DFT results

Ta₂VMoC₄ (R3m); BEEF-vdW; calculated band gap 0.00 eV
Ge₂In₂S₅ (P3̄m1); r²SCAN+rVV10; theoretical density 4.490 g cm⁻³; mean distance to the closest neighbouring atom 2.529 Å; lattice constant a 3.733 Å; unit cell dimension c 16.41 Å; average distance from the S site to the atoms in its nearest-neighbour shell 2.592 Å